We ran DFT (r2SCAN) on Sb substituting for Si at the Σ3 (112)[1-10] symmetric tilt grain boundary in fluorite CoSi2 (substituting on the most open Si site, one solute atom per 1.04 nm²) (remark: not checked against measurements) and found that its segregation energy relative to a substitutional site in bulk CoSi2 (negative = favorable segregation) is -0.68 eV.
We ran LAK on r2SCAN geometries on a Ga atom (bonded to 4 O; 3.33 Å from the defect) at an O vacancy (charge 0; the missing O was bonded to 2 In, 1 Ga and 1 Zn; nearest metals Zn at 1.8 Å, Ga at 1.9 Å, In at 2.6 Å, In at 2.6 Å and Ga at 3.3 Å) in InGaZnO4 (amorphous, low density, 4.75 g/cm³) (remark: such values missed their lab check; a learned potential made the glass) and found that its ⁷¹Ga QCC (C_Q) is -20.9 MHz.
We ran transition-state theory on r2SCAN+rVV10 on the reaction [C4H9S]* + SiH3(NiPr2) → NiPr2* + [C4H9S]SiH3 (SiH3(NiPr2) = (diisopropylamino)silane) at a full inhibitor layer of butanethiol (bound by BuSH → C4H9S* + ½ H2; 5.7 per nm²) on bare Ru(0001) (1.57 nm² cell, gas at 10 Pa) (remark: not checked against measurements; from a constrained structure, not a true saddle; the final products' energy is unknown; with estimated vibrations) and found that its log10(net TOF / s⁻¹) at 150 °C, without competing reactions is -71.9, its log10(net TOF / s⁻¹) at 250 °C, without competing reactions is -58.4 and its log10(net TOF / s⁻¹) at 350 °C, without competing reactions is -49.1.
When the coherent twin boundary on (111) in GaAs (F-43m) (rotational twin, εzz = +3% (z normal to the twin plane), with the work term at that fixed stress included, one twin every 34 Å) is calculated with HSE06 on r2SCAN geometries (remark: not checked against measurements; a shift away from the gap comes only from the repetition), the calculated narrowing of the energy gap Eg is 0.004 eV, the valence band maximum relative to that of the perfect crystal is 0.011 eV and the E_CBM − E_CBM(perfect crystal) is 0.006 eV.
When the reaction aniline → NHPh* + H* (by N-H scission, with the H going to the surface's O) on W(110), with half a layer of O in threefold hollows (2×1) (1.13 nm² cell) is calculated with RPBE//r2SCAN+rVV10 (remark: r2SCAN+rVV10 missed its lab check on barriers), the barrier height measured from the adsorbed state is 1.03 eV and the apparent barrier (transition state vs. separated reactants) is 1.09 eV.
When a Si atom (in SiH2; bonded to 2 H, and to 3 O of the surface) of reacted SiH2Cl2 (split into SiH2 (on O) and 2 × Cl (on Al)) on pristine α-Al2O3(0001) (surface concentration Γ = 0.73 nm⁻²) is calculated with r2SCAN ΔSCF on r2SCAN+rVV10 geometries (remark: its lab check passed, but had no case like this; other products may be lower), the Si 2p3/2 core ionization energy (relative to the vacuum level of the surface with no adsorbate, calibrated using one experimental peak) is 106.58 eV.
When the O atom (of those within 4 Å) whose 1s level changes most at an O vacancy (charge +2) in amorphous InGaZnO_x (In/Ga/Zn molar ratio 1/3/2) is calculated with r2SCAN ΔSCF (remark: not checked against measurements; a learned potential made the glass; some sites include a lasting rearrangement of the glass), the 1σ width of the O 1s core-level shift (CLS) distribution for 19 sites is 0.47 eV.
When a Fe interstitial defect in cubic BAs (F-43m) (neutral charge state, spin moment 2 μB, defect density 1×10²⁰ cm⁻³) is calculated with PBEsol (partly with r2SCAN force constants) + T-matrix and Boltzmann transport (remark: the same calculation in r2SCAN missed its lab check; leaves out scattering by the defect's spin or reorientation; from a small supercell, whose images affect the defect strongly), the relative decrease in lattice thermal conductivity κL at room temperature is 88 % and the increase in thermal resistivity at room temperature is 5.9 m K/kW.
When atomic Cl adsorbed on α-cristobalite SiO2(101) with 2.4 OSiMe3 and 2.4 OH per nm² (coverage 0.61 per nm²) is calculated with r2SCAN+rVV10 (remark: not checked against measurements; one of several forms of this termination; at best metastable, as a reacted form is lower in r2SCAN+rVV10), the adsorption energy, defined as E(adsorbate/surface) − E(surface) − E(free adsorbate) is -0.64 eV and the adsorption energy using one-half the total energy of free Cl2 as the zero is 0.67 eV.
We ran LAK on r2SCAN geometries on an In atom (bonded to 6 O; 3.67 Å from the defect) at an O vacancy holding two H (charge 0; as two H on metals; the missing O was bonded to 3 In and 1 Zn; nearest metals In at 2.0 Å, In at 2.5 Å, Zn at 2.5 Å, In at 2.7 Å and In at 2.8 Å) in amorphous InGaZnO_x (In/Ga/Zn molar ratio 5/1/3) (remark: such values missed their lab check, which had only other elements; a learned potential made the glass; includes a lasting rearrangement of the glass) and found that its ¹¹⁵In nuclear quadrupole coupling constant (C_Q) is -103 MHz.
We ran HSE06 on r2SCAN geometries on an O atom (bonded to 2 In and 2 Ga at 1.98 to 2.22 Å) in a-In-Ga-O (cation ratio In:Ga = 1:2) (pristine, quenched model 2) (remark: such values missed their lab check; a learned potential made the glass) and found that its ¹⁷O NMR quadrupolar coupling parameter C_Q is -1.98 MHz.
When gaseous RuCpCl(CO)2⁻ (doublet, anion of: dicarbonylchloro(cyclopentadienyl)ruthenium) is calculated with ωB97X-D3(BJ), the zero-point energy is 2.760 eV.
We ran r2SCAN+SOC on Na3Pt4Ge4 (I-43m) (r2SCAN structure) and found that its ⟨vF⟩ is 5.80 ×10⁵ m/s.
We ran DD-PBE0 on HSE06 geometries on Al on Ti's site in anatase TiO2 (I41/amd) (charge +1, spin 1, about Cs symmetry, nucleus: O with 3 Ti at 1.91 to 2.00 Å, 2.73 Å from the atom with the most spin, mean of 2 alike) (remark: a lower, rearranged state exists; the sign means little, as η is near 1) and found that its e²qQ/h for ¹⁷O is -1.04 MHz.
We ran ωB97M-V//ωB97X-D3(BJ) on the dissociative attachment process e + InBr2I → Br + InBrI⁻ in the gas phase (remark: not checked against measurements) and found that its thermodynamic threshold energy at 0 K is -0.21 eV.
We ran DFT (r2SCAN) on a substitutional Ta impurity at the Hf site in polar orthorhombic HfO2 (Pca21) and found that its tantalum Bader net charge at a total defect charge of +1 is 3.05 e, its tantalum Bader net charge at a total defect charge of 0 is 2.65 e, its tantalum Bader net charge at a total defect charge of -1 is 2.23 e, its tantalum Bader net charge at a total defect charge of -3 is 1.59 e and its tantalum Bader net charge at a total defect charge of -5 is 1.11 e.